[hybrid DFT (HSE06)] orthorhombic Nd3GaO6 (Cmc21, No. 36) (remark: 4f levels left out): calculated electronic band gap = 5.32 eV
[DFT (r2SCAN)] orthorhombic MgBeSi (Pnma, No. 62), treated as non-magnetic: calculated electronic band gap = 0.00 eV
[DD-r2SCANH with spin-orbit coupling] rhombohedral RbClO3 (rubidium chlorate) (R3m, No. 160): calculated electronic band gap = 9.26 eV
[hybrid DFT (HSE06)] orthorhombic TlAgCdSe2 (Pnma, No. 62): calculated electronic band gap = 1.55 eV
[hybrid DFT (HSE06)] YCu3P2 (P-3m1): calculated electronic band gap = 0.00 eV
[r2SCAN+rVV10] rhombohedral Na3AuSe2 (R-3c, No. 167): calculated electronic band gap = 2.39 eV
[hybrid DFT (HSE06)] cubic Cs2LiFe(CN)6 (Fm-3m, No. 225): calculated electronic band gap = 2.64 eV
[HSE06 with spin-orbit coupling] cubic ZnNiTe (F-43m, No. 216): calculated electronic band gap = 0.00 eV
[DFT (r2SCAN)] FrRbHfF6 (P3m1): calculated electronic band gap = 7.89 eV
[r2SCAN+U] monoclinic La2NiScO6 (P21/c, No. 14): calculated electronic band gap = 0.91 eV
[hybrid DFT (HSE06)] orthorhombic CuBe2AlSe4 (P2221, No. 17): calculated electronic band gap = 2.79 eV
[HSEsol] cubic Cs2SbIBr6 (Fm-3m, No. 225): calculated electronic band gap = 0.26 eV
[hybrid DFT (HSE06)] hexagonal CsRb2P (P63/mmc, No. 194): calculated electronic band gap = 0.41 eV
[hybrid DFT (HSE06)] monoclinic RbAuBr4 (rubidium tetrabromoaurate) (C2/c, No. 15): calculated electronic band gap = 2.44 eV
[DFT (r2SCAN)] tetragonal RbCdCl3 (rubidium cadmium chloride) (P4/mbm, No. 127): calculated electronic band gap = 2.86 eV
[r2SCAN+rVV10] monoclinic Rb2PbMgBr6 (C2/m, No. 12): calculated electronic band gap = 3.71 eV